First-principles data

## amorphous indium gallium zinc oxide (In:Ga:Zn = 5:1:6 in atomic ratio) with interstitial hydrogen, charge -1, hydroxyl O bonded to In at 2.26, 2.37 and 2.39 Å, next O at 1.93 Å from H
r²SCAN results
remark: a learned potential made the glass; this method's wavenumbers just missed their lab check
ω(O-H), harmonic stretch: 3572 1/cm
interatomic distance of the O–H bond: 0.973 angstrom
Q_B(H): 0.58 e

## H_i in amorphous InGaZnO₄ generated with a cooling rate of 270 K/ps, q = -1, H attached to an O that binds Zn at 1.98 Å, Zn at 2.03 Å and In at 2.31 Å, with the second-nearest O 1.62 Å from H
r²SCAN results
remark: a learned potential made the glass; this method's wavenumbers just missed their lab check
ω(O-H), harmonic stretch: 2991 1/cm
interatomic distance of the O–H bond: 1.000 angstrom
Q_B(H): 0.62 e

## interstitial H in amorphous In-Zn-O with an In/Zn atomic ratio of 2/1, q = -1, hydroxyl site: O coordinated by In (2.21 Å), In (2.27 Å), next O 2.15 Å away from H
r²SCAN results
remark: a learned potential made the glass; this method's wavenumbers just missed their lab check
ω(O-H), harmonic stretch: 3631 1/cm
interatomic distance of the O–H bond: 0.970 angstrom
Q_B(H): 0.57 e

## interstitial H in amorphous Sn-Zn-O with an Sn/Zn atomic ratio of 1/1, charge: -1, geometry: hydroxyl, O–Sn: 2.06 Å, O–Zn: 2.19 Å, H to next O: 2.02 Å
r²SCAN results
remark: a learned potential made the glass; this method's wavenumbers just missed their lab check
ω(O-H), harmonic stretch: 3710 1/cm
interatomic distance of the O–H bond: 0.965 angstrom
Q_B(H): 0.58 e

## interstitial H in amorphous In-Zn-O with an In/Zn atomic ratio of 1/3, charge +1, hydroxyl O bonded to Zn at 1.96, 2.10 and 2.13 Å, next O at 1.93 Å from H
r²SCAN results
remark: a learned potential made the glass; this method's wavenumbers just missed their lab check
ω(O-H), harmonic stretch: 3389 1/cm
interatomic distance of the O–H bond: 0.981 angstrom
Q_B(H): 0.59 e

## interstitial H in amorphous In-Ga-Zn oxide (In:Ga:Zn = 2:3:1), charge +1, as a hydroxyl whose O is bonded to In at 2.19 Å, In at 2.20 Å, with the next O 1.76 Å from H
r²SCAN results
remark: a learned potential made the glass; this method's wavenumbers just missed their lab check
ω(O-H), harmonic stretch: 3320 1/cm
interatomic distance of the O–H bond: 0.985 angstrom
Q_B(H): 0.61 e

## amorphous indium tin zinc oxide (In:Sn:Zn = 3:1:2 in atomic ratio) with interstitial hydrogen, q = +1, hydroxyl site: O coordinated by In (2.12 Å), In (2.21 Å), next O 1.64 Å away from H
r²SCAN results
remark: a learned potential made the glass; this method's wavenumbers just missed their lab check
ω(O-H), harmonic stretch: 3096 1/cm
interatomic distance of the O–H bond: 0.995 angstrom
Q_B(H): 0.61 e

## a-Ga₂O₃:H_i, q = +1, hydroxyl site: O coordinated by Ga (1.85 Å), Ga (1.94 Å), next O 1.52 Å away from H
r²SCAN results
remark: a learned potential made the glass; this method's wavenumbers just missed their lab check
ω(O-H), harmonic stretch: 2856 1/cm
interatomic distance of the O–H bond: 1.008 angstrom
Q_B(H): 0.63 e

## amorphous indium gallium zinc oxide (In:Ga:Zn = 2:1:3 in atomic ratio) with interstitial hydrogen, charge +1, hydroxyl O bonded to In at 2.15, 2.17 and 2.40 Å, next O at 1.72 Å from H
r²SCAN results
remark: a learned potential made the glass; this method's wavenumbers just missed their lab check
ω(O-H), harmonic stretch: 3141 1/cm
interatomic distance of the O–H bond: 0.994 angstrom
Q_B(H): 0.63 e

## amorphous indium gallium zinc oxide (In:Ga:Zn = 2:1:2 in atomic ratio) with interstitial hydrogen, q = +1, hydroxyl site: O coordinated by In (2.16 Å), In (2.31 Å), next O 2.67 Å away from H
r²SCAN results
remark: a learned potential made the glass; this method's wavenumbers just missed their lab check
ω(O-H), harmonic stretch: 3703 1/cm
interatomic distance of the O–H bond: 0.969 angstrom
Q_B(H): 0.56 e

## interstitial H in amorphous In-Ga oxide (In:Ga = 3:1), charge -1, as a hydroxyl whose O is bonded to In at 2.21 Å, In at 2.22 Å, with the next O 1.79 Å from H
r²SCAN results
remark: a learned potential made the glass; this method's wavenumbers just missed their lab check
ω(O-H), harmonic stretch: 3322 1/cm
interatomic distance of the O–H bond: 0.987 angstrom
Q_B(H): 0.61 e

## amorphous indium gallium zinc oxide (In:Ga:Zn = 1:1:2 in atomic ratio) with interstitial hydrogen, q = -1, H attached to an O that binds Zn at 2.06 Å, Zn at 2.12 Å and In at 2.20 Å, with the second-nearest O 1.64 Å from H
r²SCAN results
remark: a learned potential made the glass; this method's wavenumbers just missed their lab check
ω(O-H), harmonic stretch: 3078 1/cm
interatomic distance of the O–H bond: 0.995 angstrom
Q_B(H): 0.61 e

## amorphous indium gallium zinc oxide (In:Ga:Zn = 3:1:1 in atomic ratio) with interstitial hydrogen, q = +1, H attached to an O that binds Zn at 1.96 Å, Zn at 2.06 Å and In at 2.22 Å, with the second-nearest O 1.82 Å from H
r²SCAN results
remark: a learned potential made the glass; this method's wavenumbers just missed their lab check
ω(O-H), harmonic stretch: 3360 1/cm
interatomic distance of the O–H bond: 0.984 angstrom
Q_B(H): 0.61 e

## interstitial H in amorphous In-Zn-O with an In/Zn atomic ratio of 5/1, q = -1, hydroxyl site: O coordinated by Zn (1.91 Å), Zn (1.96 Å), next O 1.55 Å away from H
r²SCAN results
remark: a learned potential made the glass; this method's wavenumbers just missed their lab check
ω(O-H), harmonic stretch: 2931 1/cm
interatomic distance of the O–H bond: 1.000 angstrom
Q_B(H): 0.61 e

## interstitial H in amorphous Ga-Zn oxide (Ga:Zn = 2:1), charge +1, as a hydroxyl whose O is bonded to Zn at 2.00 Å, Zn at 2.00 Å, Zn at 2.14 Å, with the next O 2.34 Å from H
r²SCAN results
remark: a learned potential made the glass; this method's wavenumbers just missed their lab check
ω(O-H), harmonic stretch: 3675 1/cm
interatomic distance of the O–H bond: 0.970 angstrom
Q_B(H): 0.59 e

## amorphous indium gallium zinc oxide (In:Ga:Zn = 1:1:4 in atomic ratio) with interstitial hydrogen, q = -1, H attached to an O that binds Ga at 1.89 Å, Zn at 2.05 Å and Zn at 2.26 Å, with the second-nearest O 1.95 Å from H
r²SCAN results
remark: a learned potential made the glass; this method's wavenumbers just missed their lab check
ω(O-H), harmonic stretch: 3552 1/cm
interatomic distance of the O–H bond: 0.976 angstrom
Q_B(H): 0.61 e

## amorphous indium gallium zinc oxide (In:Ga:Zn = 10:1:1 in atomic ratio) with interstitial hydrogen, charge -1, hydroxyl O bonded to In at 2.19, 2.29 and 2.33 Å, next O at 2.38 Å from H
r²SCAN results
remark: a learned potential made the glass; this method's wavenumbers just missed their lab check
ω(O-H), harmonic stretch: 3675 1/cm
interatomic distance of the O–H bond: 0.970 angstrom
Q_B(H): 0.60 e

## interstitial H in amorphous In-Ga-Zn oxide (In:Ga:Zn = 1:3:6), charge -1, as a hydroxyl whose O is bonded to Ga at 1.98 Å, Zn at 2.07 Å, Zn at 2.10 Å, with the next O 2.09 Å from H
r²SCAN results
remark: a learned potential made the glass; this method's wavenumbers just missed their lab check
ω(O-H), harmonic stretch: 3582 1/cm
interatomic distance of the O–H bond: 0.975 angstrom
Q_B(H): 0.60 e

## amorphous indium gallium zinc oxide (In:Ga:Zn = 1:2:1 in atomic ratio) with interstitial hydrogen, q = +1, hydroxyl site: O coordinated by Ga (1.89 Å), Ga (2.05 Å), next O 1.65 Å away from H
r²SCAN results
remark: a learned potential made the glass; this method's wavenumbers just missed their lab check
ω(O-H), harmonic stretch: 2995 1/cm
interatomic distance of the O–H bond: 1.001 angstrom
Q_B(H): 0.62 e

## interstitial H in amorphous Ga-Zn-O with an Ga/Zn atomic ratio of 1/2, charge +1, hydroxyl O bonded to Zn at 1.96, 2.02 and 2.27 Å, next O at 1.73 Å from H
r²SCAN results
remark: a learned potential made the glass; this method's wavenumbers just missed their lab check
ω(O-H), harmonic stretch: 3245 1/cm
interatomic distance of the O–H bond: 0.990 angstrom
Q_B(H): 0.62 e

## amorphous indium gallium zinc oxide (In:Ga:Zn = 3:1:2 in atomic ratio) with interstitial hydrogen, q = -1, H attached to an O that binds Zn at 1.95 Å, In at 2.26 Å and In at 2.47 Å, with the second-nearest O 2.14 Å from H
r²SCAN results
remark: a learned potential made the glass; this method's wavenumbers just missed their lab check
ω(O-H), harmonic stretch: 3592 1/cm
interatomic distance of the O–H bond: 0.972 angstrom
Q_B(H): 0.59 e

## interstitial H in amorphous Ga-Zn-O with an Ga/Zn atomic ratio of 1/5, charge -1, hydroxyl O bonded to Zn at 2.00, 2.00 and 2.20 Å, next O at 1.74 Å from H
r²SCAN results
remark: a learned potential made the glass; this method's wavenumbers just missed their lab check
ω(O-H), harmonic stretch: 3125 1/cm
interatomic distance of the O–H bond: 0.994 angstrom
Q_B(H): 0.60 e

## a-In₂O₃:H_i, charge -1, hydroxyl O bonded to In at 2.16, 2.43 and 2.44 Å, next O at 2.04 Å from H
r²SCAN results
remark: a learned potential made the glass; this method's wavenumbers just missed their lab check
ω(O-H), harmonic stretch: 3483 1/cm
interatomic distance of the O–H bond: 0.978 angstrom
Q_B(H): 0.59 e

## interstitial H in amorphous Ga-Zn-O with an Ga/Zn atomic ratio of 1/1, charge: -1, geometry: hydroxyl, O–Ga: 1.90 Å, O–Zn: 1.96 Å, H to next O: 1.51 Å
r²SCAN results
remark: a learned potential made the glass; this method's wavenumbers just missed their lab check
ω(O-H), harmonic stretch: 2870 1/cm
interatomic distance of the O–H bond: 1.008 angstrom
Q_B(H): 0.61 e

## amorphous indium gallium zinc oxide (In:Ga:Zn = 2:1:1 in atomic ratio) with interstitial hydrogen, q = +1, H attached to an O that binds Ga at 2.12 Å, In at 2.18 Å and In at 2.33 Å, with the second-nearest O 2.07 Å from H
r²SCAN results
remark: a learned potential made the glass; this method's wavenumbers just missed their lab check
ω(O-H), harmonic stretch: 3525 1/cm
interatomic distance of the O–H bond: 0.978 angstrom
Q_B(H): 0.61 e

## interstitial H in amorphous Ga-Zn-O with an Ga/Zn atomic ratio of 5/1, defect charge -1, OH group bound through O to two Ga (2.06, 2.17 Å) and one Zn (2.17 Å), next-nearest O at 2.3 Å from H
r²SCAN results
remark: a learned potential made the glass; this method's wavenumbers just missed their lab check
ω(O-H), harmonic stretch: 3766 1/cm
interatomic distance of the O–H bond: 0.964 angstrom
Q_B(H): 0.57 e

## interstitial H in amorphous In-Ga-Zn oxide (In:Ga:Zn = 1:3:2), charge +1, as a hydroxyl whose O is bonded to Ga at 1.97 Å, Zn at 2.00 Å, Zn at 2.08 Å, with the next O 1.62 Å from H
r²SCAN results
remark: a learned potential made the glass; this method's wavenumbers just missed their lab check
ω(O-H), harmonic stretch: 2782 1/cm
interatomic distance of the O–H bond: 1.013 angstrom
Q_B(H): 0.63 e

## interstitial H in amorphous In-Ga-O with an In/Ga atomic ratio of 1/5, q = +1, H attached to an O that binds Ga at 2.19 Å, In at 2.25 Å and In at 2.31 Å, with the second-nearest O 2.19 Å from H
r²SCAN results
remark: a learned potential made the glass; this method's wavenumbers just missed their lab check
ω(O-H), harmonic stretch: 3616 1/cm
interatomic distance of the O–H bond: 0.971 angstrom
Q_B(H): 0.56 e

## amorphous indium gallium zinc oxide (In:Ga:Zn = 3:2:1 in atomic ratio) with interstitial hydrogen, q = +1, H attached to an O that binds In at 2.15 Å, In at 2.19 Å and Zn at 2.42 Å, with the second-nearest O 1.75 Å from H
r²SCAN results
remark: a learned potential made the glass; this method's wavenumbers just missed their lab check
ω(O-H), harmonic stretch: 3321 1/cm
interatomic distance of the O–H bond: 0.985 angstrom
Q_B(H): 0.60 e

## amorphous indium gallium zinc oxide (In:Ga:Zn = 2:2:1 in atomic ratio) with interstitial hydrogen, q = -1, H attached to an O that binds Ga at 2.07 Å, In at 2.27 Å and In at 2.35 Å, with the second-nearest O 2.16 Å from H
r²SCAN results
remark: a learned potential made the glass; this method's wavenumbers just missed their lab check
ω(O-H), harmonic stretch: 3690 1/cm
interatomic distance of the O–H bond: 0.969 angstrom
Q_B(H): 0.58 e

## interstitial H in amorphous In-Ga-O with an In/Ga atomic ratio of 2/1, q = -1, H attached to an O that binds Ga at 1.93 Å, In at 2.34 Å and In at 2.40 Å, with the second-nearest O 1.98 Å from H
r²SCAN results
remark: a learned potential made the glass; this method's wavenumbers just missed their lab check
ω(O-H), harmonic stretch: 3366 1/cm
interatomic distance of the O–H bond: 0.984 angstrom
Q_B(H): 0.60 e